Simulation summary

an O vacancy near the interface of SiO2 on Si(001), 0.1 Å into the Si from interface 1, total charge +1, reaction: Si-H-Si → Si-Si + H on a nearby anion | r2SCAN + transition-state theory with a kT/h prefactor (remark: one path at one site in one model; more than one step, with one saddle converged; not checked against measurements) | log10 of the zero-point-energy-corrected forward reaction frequency in Hz (s⁻¹) at 125 °C: -3.2 | log10 of the zero-point-energy-corrected forward reaction frequency in Hz (s⁻¹) at 400 °C: 3.6